DFT results

formula; symmetry; system; method; remark; result
Pd2GeSi; #31; In_Ge defect, 12.5% In; GGA-PBEsol; -; mean density of states in a window of roughly ±0.4 eV centred on E_F 0.268 states/eV per atom
ZnLi2Si3; #8; Al_Si defect (next to 3 Li and 4 Si), 1 in 12; GGA-PBE; -; mean density of states in a window of roughly ±0.4 eV centred on E_F 0.153 states/eV per atom
TiHfSe2Te2; #156; Ga_Ti defect, 1 in 4; r²SCAN+D3(BJ); -; mean density of states in a window of roughly ±0.4 eV centred on E_F 0.220 states/eV per atom
NiTiSi4; #166; V_Ni (q = 0) defect, 24-atom cell; LDA; -; mean density of states in a window of roughly ±0.4 eV centred on E_F 0.397 states/eV per atom
Si5C4Ge; #8; -; PBE+D3; -; mean density of states in a window of roughly ±0.4 eV centred on E_F 0.096 states/eV per atom
monostrontium ruthenate; #74; F_O defect (5-fold site), 1 in 18; r²SCAN+D3(BJ)-ATM; -; "mean density of states in a window of roughly ±0.4 eV centred on E_F 0.303 states/eV per atom; spin polarization near the Fermi level -85.18 %; net spin magnetic moment per cell 11 Bohr magnetons; largest local spin magnetic moment μ_spin 1.109 Bohr magnetons"
strontium disilicide; #70; -; PBE+D3(BJ); doubtful; mean density of states in a window of roughly ±0.4 eV centred on E_F 0.295 states/eV per atom
ZrTiN2; Pm; -; PW91; -; mean density of states in a window of roughly ±0.4 eV centred on E_F 0.412 states/eV per atom
InAl; #166; Ga_In defect, 1 in 16; rSCAN; doubtful: the k-mesh, or the interpolation on it, may be too coarse; mean density of states in a window of roughly ±0.4 eV centred on E_F 0.302 states/eV per atom
Co6MoNb; #187; Au_Co defect (site 2 of 2), 1 in 18; r²SCAN; -; "mean density of states in a window of roughly ±0.4 eV centred on E_F 0.698 states/eV per atom; spin polarization near the Fermi level -13.82 %; net spin magnetic moment per cell 10.97 Bohr magnetons; largest local spin magnetic moment μ_spin 1.047 Bohr magnetons"
AuTa2Zr; #40; -; r²SCAN; -; mean density of states in a window of roughly ±0.4 eV centred on E_F 0.751 states/eV per atom
L12 Pd3Lu; -; Ti_Lu defect, 25% Ti; r²SCAN+SOC; doubtful; mean density of states in a window of roughly ±0.4 eV centred on E_F 0.388 states/eV per atom
WNbS4; #164; -; GFN1-xTB (tight binding); -; mean density of states in a window of roughly ±0.4 eV centred on E_F 0.490 states/eV per atom
AlTi3N4; #156; V_N (q = 0) defect (site 3 of 4), 32-atom cell; GGA-PBEsol; -; mean density of states in a window of roughly ±0.4 eV centred on E_F 0.549 states/eV per atom
CoSnO2; #166; Sb_Sn defect, 1 in 7; r²SCAN; -; mean density of states in a window of roughly ±0.4 eV centred on E_F 0.226 states/eV per atom
PbSi5Ge3C3; #8; -; GGA-PBEsol; -; "mean density of states in a window of roughly ±0.4 eV centred on E_F 0.211 states/eV per atom; mixing enthalpy with respect to Cm PbSi5Ge6 and Cm PbSi5C6 269.9 meV/atom"